DFT results

## film of BaF2(111) on hexagonal MoS2(0001)
r2SCAN+rVV10 results
interface separation energy: 0.27 J/m^2
closest atomic contact across the interface: 2.90 angstrom
interface dipole potential: 0.14 eV

## film of MnF2(100) on GaAs(110)
r2SCAN+rVV10 results
interface separation energy: 0.29 J/m^2
closest atomic contact across the interface: 3.01 angstrom
interface dipole potential: 0.53 eV